{"compound": "MgTi5N6", "space_group": "C2/m", "system": "bismuth atom occupying a titanium lattice site (BiTi) (site 1 of 3), 1 out of 15", "method": "HSE06", "density of states within about 0.4 eV of the Fermi energy [states/eV per atom]": 0.180}
{"compound": "Ba5Sr4", "space_group": "I4/mmm", "system": "neutral strontium self-interstitial (Sr_i), 27-atom simulation cell, Ba-rich chemical potentials", "method": "r2SCAN", "E_f [eV]": 1.82}
{"compound": "WPt", "space_group": "Amm2", "system": "neutral platinum-on-tungsten antisite defect (PtW) (next to 8 Pt and 4 W), supercell size: 36 atoms", "method": "r2SCAN", "density of states within about 0.4 eV of the Fermi energy [states/eV per atom]": 0.630}
{"compound": "TiV2Mo", "space_group": "F-43m", "system": "silver atom occupying a molybdenum lattice site (Ag_Mo), 12.5% Ag substitution", "method": "HSE06", "density of states within about 0.4 eV of the Fermi energy [states/eV per atom]": 1.036}
{"compound": "ordered GeSb2S0.5Te3.5", "space_group": "Cm", "system": "neutral tellurium vacancy (VTe) (site 2 of 7), supercell size: 42 atoms", "method": "HSE12s", "computed energy of the lowest unoccupied state relative to the highest occupied state [eV]": 0.000}
{"compound": "Ba2Sr3Ca4", "space_group": "C2/m", "system": "(100) surface plane, film thickness 8.3 Å", "method": "HISS+SOC", "remark": "doubtful: it includes the strain energy of another functional's geometry", "surface energy [J/m2]": 0.44}
{"compound": "La2Pt6Zn", "space_group": "P-3m1", "method": "PET-OMAD-S (machine-learned potential)", "enthalpy of formation [eV/atom]": -0.82}
{"compound": "SrLa2", "space_group": "P-3m1", "system": "(10-11) surface plane, film thickness 9.3 Å", "method": "r2SCAN", "work function Φ [eV]": 2.71}
{"compound": "Nb4ZnAlC2", "space_group": "P-6m2", "system": "P substituting for C, 1 in 8", "method": "HSE06", "density of states within about 0.4 eV of the Fermi energy [states/eV per atom]": 0.383}
{"compound": "NiRhF6", "space_group": "R-3", "system": "(10-10) surface, 5.7 Å film", "method": "r²SCAN+rVV10", "ionisation energy [eV]": 8.25}
{"compound": "Hf6In2S", "space_group": "Fm-3m", "system": "tin atom occupying an indium lattice site (SnIn), 1 out of 8", "method": "vdW-DF2", "remark": "doubtful", "energy of substitution [eV]": 0.01}
{"compound": "Mn3Si", "space_group": "Fm-3m", "system": "Cr substituting for Si, 1 in 8", "method": "PBEsol", "remark": "doubtful: two programs disagree under PBEsol", "spin polarisation in the vicinity of the Fermi level [%]": 39.05, "total spin magnetic moment of the cell [μ_B]": 2.647, "largest local magnetic moment (spin contribution) [μ_B]": 1.952}
{"compound": "Sc2ZrN3", "space_group": "P-3m1", "method": "PET-MAD-S 1.6 (machine-learned potential)", "single-crystal elastic constant C44 [GPa]": 168.4, "Poisson's ratio (Hill)": 0.191, "isotropic aggregate VP [km/s]": 8.932, "aggregate shear-wave velocity VS [km/s]": 5.520, "Debye temperature derived from elastic moduli [K]": 801.6}
{"compound": "Zr2Si (dizirconium silicide)", "space_group": "P-62m", "system": "(10-10) surface plane, film thickness 19.0 Å", "method": "AM05", "density of states within about 0.2 eV of the Fermi energy [states/eV per atom]": 0.830}
{"compound": "Sc2NiGa", "system": "(110)-oriented slab, ca. 9 Å thick, in the ordered crystal's own setting, outermost Ni sites occupied by Cu", "method": "HISS", "density of states within about 0.2 eV of the Fermi energy [states/eV per atom]": 0.571}
{"compound": "Ra2YMoO6", "space_group": "Fm-3m", "system": "(110) surface plane, film thickness 11.9 Å", "method": "r2SCAN", "surface energy [J/m2]": 1.31}
{"compound": "kesterite Cu2ZnSnSe4", "space_group": "I-4", "system": "Re substituting for Sn, 1 in 5", "method": "optB88-vdW", "remark": "doubtful: it includes the strain energy of another functional's geometry", "energy of substitution [eV]": 2.86}
{"compound": "In3GaAl2Sb6", "space_group": "P2", "system": "thallium atom occupying an indium lattice site (TlIn) (site 1 of 2), 1 out of 6", "method": "MS-PBEl", "remark": "doubtful: it includes the strain energy of another functional's geometry", "energy of substitution [eV]": 0.48}
{"compound": "Mg3Y2Co2", "space_group": "Cmmm", "system": "(100) surface plane, film thickness 3.7 Å", "method": "PBEsol", "magnetic moment per atom [μ_B/atom]": 0.26}
{"compound": "W3Ni2N", "space_group": "P4132", "system": "carbon atom occupying a nitrogen lattice site (CN), 1 out of 4", "method": "r²SCAN+rVV10", "density of states within about 0.4 eV of the Fermi energy [states/eV per atom]": 0.612}
{"compound": "AuAl8", "space_group": "I4/mmm", "system": "(110) surface plane, film thickness 12.0 Å", "method": "r2SCAN", "remark": "doubtful: it includes the strain energy of another functional's geometry", "surface energy [J/m2]": 1.07}
{"compound": "Ba2Pt2Al", "space_group": "R-3m", "method": "r²SCAN+D3(BJ)", "density of states within about 0.2 eV of the Fermi energy [states/eV per atom]": 0.685}
{"compound": "Sc2MnNi2", "space_group": "C2/m", "system": "neutral manganese-on-scandium antisite defect (MnSc), supercell size: 30 atoms", "method": "r2SCAN", "density of states within about 0.4 eV of the Fermi energy [states/eV per atom]": 0.695, "spin polarisation in the vicinity of the Fermi level [%]": -0.90, "total spin magnetic moment of the cell [μ_B]": 4.2, "largest local magnetic moment (spin contribution) [μ_B]": 4.195}
{"compound": "Co2Pt2NiAl", "space_group": "C2/m", "method": "PBEsol", "bulk modulus K [GPa]": 225}